Calculated properties

amorphous InGaZnO4 of low density (4.75 g/cm³), O atom (bonded to 2 In and 1 Ga; 3.52 Å from the defect) at an O vacancy holding one H (charge -1; as H on metal; the missing O was bonded to 3 In; nearest metals In at 2.0 Å, In at 2.6 Å, In at 2.9 Å, Zn at 3.1 Å and In at 3.6 Å); r²SCAN (remark: not checked against measurements; a learned potential made the glass; metals trap two of the electrons, and in HSE06 such forms are almost never as stable as charge +1; without the cell's charged background, about 0.2 eV higher per unit of positive charge; with the core hole its sign may differ); O 1s XPS binding energy shift (initial-state approximation) referenced to the mean of all O sites in the defect-free film 0.22 eV; initial-state oxygen 1s core-electron binding energy minus that of the same atom without the defect 0.23 eV